Computed values

Crystal, System, Functional, Remark, Result
4H-SiC (0001) surface with the remaining sites H-covered, "reaction C2H4(g) → C2H4* (addition to dangling bonds; one C atom bonds to the bare site) at a bare Si atom, H on an adjacent Si, 0.98 nm² surface cell", r²SCAN+rVV10, this method missed its lab check on barriers; no saddle was found, activation barrier (from the start of the path) 0.00 eV
AlN(0001) with three NH2 and one NH3 per four surface Al atoms, "reaction Mo(C6H6)2 → Mo(C6H6)* + C6H6, supercell area of 1.00 nm²", rev-vdW-DF2//r²SCAN+rVV10, "r2SCAN+rVV10 missed its lab check on barriers; a lower path may exist; from a constrained structure, not a true saddle; the polar slab has an unscreened field", activation barrier (from the adsorbed state) 2.06 eV
otherwise H-saturated Si(001)(2×1) containing rebonded SB steps, "reaction Si2H6(g) → SiH3* + SiH3* (dissociative adsorption; SiH3 goes to the Si atom and SiH3 to the Ge atom) at two neighbouring rebonded atoms at a step's foot (bare Si and bare Ge), surface supercell of 4.73 nm²", RPBE//r²SCAN+rVV10, r2SCAN+rVV10 missed its lab check on barriers, activation barrier (from the adsorbed state) 0.48 eV; transition-state energy (relative to the separated reactants) 0.47 eV; reverse barrier 2.30 eV
a-Al2SiO5, "reaction Al-O + HF → Al-F + H-O of one molecule with one Al-O bond, at one 1.72 Å bond selected for a low transition-state energy, attacked Al coordinated by 4 O, leaving O by 1 Si and 1 Al, Al–O–Si angle 121°", r²SCAN+rVV10, "barely checked against measurements; a learned potential made the glass; probably about 0.2 eV too low, to judge by coupled cluster on molecules; the search is unsure in glasses with a metal; next to no barrier is left with zero-point energy; the attacked bond doesn't fully break", activation barrier (from the molecule's lowest state beside the bond) 0.02 eV
hydroxylated monoclinic ZrO2 (-111) surface with a bridging OH density of 4.5 nm⁻², "reaction O-H* + HfCpCl3 → O-HfCl3* + CpH (HfCpCl3 = trichloro(cyclopentadienyl)hafnium), supercell area of 1.33 nm²", r²SCAN+rVV10, this method missed its lab check on barriers; a higher saddle may lie on the way; includes a rearrangement of the surface, activation barrier (from the adsorbed state) 1.10 eV
chlorinated α-Al2O3(0001) surface with 5.1 terminal Cl/nm² and 5.1 bridging OH/nm², "etch step *AlCl + HCl(g) → *AlCl-Cl + H (on 1 Cl) (HCl splitting its H-Cl bond), in-plane cell area of 1.37 nm²", RPBE//r²SCAN+rVV10, not checked against measurements, activation barrier (from the adsorbed state) 0.60 eV; transition-state energy (relative to the separated reactants) 1.01 eV; overall barrier (largest rise from any state to a later one) 1.01 eV
Si(100)-(2×1):H with one H on each dimer atom, "etch step (*Si)SiF3 + HF(g) + NH3(g) → *SiH + NH3(g) + SiF4(g) (HF breaking the last Si-Si back bond, with NH3 as the proton's relay; once the site has reacted with 2 HF), cell area 1.18 nm²", RPBE//r²SCAN+rVV10, r2SCAN+rVV10 missed its lab check on barriers; a higher saddle may lie on the way, "activation barrier (from an intermediate) 0.50 eV; transition-state energy (relative to the separated reactants) 0.44 eV; reverse barrier (from the adsorbed products) 1.88 eV; overall barrier (largest rise from any state to a later one, desorption included) 0.90 eV"
Re(0001) with 1.0 Cl per nm² on its terrace, "etch step *ReCl2 + *Cl → ReCl3(g) (the Re is an adatom, and takes Cl from the terrace), 1.05 nm² cell", rev-vdW-DF2//r²SCAN+rVV10, not checked against measurements; a higher saddle may lie on the way, activation barrier 1.05 eV; reverse barrier (from the adsorbed products) 0.02 eV
β-Si3N4(0001) with 6.0 NH2 and 6.0 NH per nm², "etch step (*N)2(*NH)Si(OCH3) + HF(g) → (*N)2(*NH)SiF + CH3OH(g) (HF replacing OCH3), 1.50 nm² cell", r²SCAN+rVV10, this method missed its lab check on barriers, activation barrier (from the adsorbed state) 1.89 eV; transition-state energy (relative to the separated reactants) 1.17 eV; reverse barrier (from the adsorbed products) 2.13 eV
hydroxylated anatase TiO2(001) with 4.7 μ1-OH per nm², "etch step HF(g) → F (on 1 Ti) + H (on 1 O) (HF splitting its H-F bond, starting over Ti and O), cell area 1.28 nm²", RPBE//r²SCAN+rVV10, not checked against measurements, activation barrier (from the adsorbed state) 0.31 eV; transition-state energy (relative to the separated reactants) 0.28 eV; reverse barrier 0.28 eV
hydroxylated α-cristobalite SiO2(101) with 4.9 single silanols per nm², "etch step (*O)2Si(OH)2 + H2O(g) + H2O(g) → (*O)Si(OH)3 + *OH + H2O(g) (H2O breaking the Si-O back bond, with a second H2O as the proton's relay; once the site has reacted with 1 H2O), cell area 1.63 nm²", RPBE//r²SCAN+rVV10, r2SCAN+rVV10 missed its lab check on barriers; a higher saddle may lie on the way, activation barrier (from the adsorbed state) 1.58 eV; transition-state energy (relative to the separated reactants) 0.88 eV; reverse barrier (from the adsorbed products) 0.90 eV
clean Ge(001)-2x1, "reaction AsH2C(CH3)3(g) → AsHC(CH3)3* + H* (dissociative adsorption) at neighbouring atoms of two dimers in one row (bare Ge and bare Ge), surface supercell of 2.56 nm²", r²SCAN+rVV10, this method missed its lab check on barriers, activation barrier (from the adsorbed state) 0.58 eV; transition-state energy (relative to the separated reactants) -0.72 eV; reverse barrier 0.92 eV
H12Si108 model of a-Si:H with 10% H, "reaction Si-Si + H2 → Si-H + H-Si of one molecule with one Si-Si bond, on average for 3 bonds taken as representative", r²SCAN+rVV10, "barely checked against measurements; a learned potential made the glass; probably about 0.2 eV too low, to judge by coupled cluster on molecules", activation barrier (from the molecule's lowest state beside the bond) 1.86 eV
clean (0001) facet of Ru, "reaction tBuCOOH → C5H9O2* + H* (by C-H scission; tBuCOOH = pivalic acid), supercell area of 1.01 nm²", rev-vdW-DF2//r²SCAN+rVV10, r2SCAN+rVV10 missed its lab check on barriers, activation barrier (from the adsorbed state) 0.95 eV; transition-state energy (relative to the separated reactants) -0.10 eV
"amorphous Si2N2O with 1.7 NH2, 3.4 OH and 3.4 NH per nm²", "reaction N-H* + Si3H8 → N-SiH2(SiH3)* + SiH4, 1.18 nm² cell", r²SCAN+rVV10, this method missed its lab check on barriers; its edge-sharing tetrahedra may be unusually reactive; one patch of a glass that a learned potential made; the slab has a lower form, activation barrier (from the adsorbed state) 1.73 eV; transition-state energy (relative to the separated reactants) 1.15 eV
"clean Si(001)-2×1, with its top layer of Ge", "reaction Sn (second layer) + Ge (top layer) → Sn (top layer) + Ge (second layer) (direct exchange between the top two layers; the two bonded atoms swap places directly, with no adatom or vacancy to help), 2.36 nm² cell", HSE06-D3(BJ)//r²SCAN+rVV10, not checked against measurements; a bare dimer is flat rather than buckled in some state, activation barrier 1.28 eV; reverse barrier 1.51 eV; overall barrier (largest rise from any state to a later one) 1.28 eV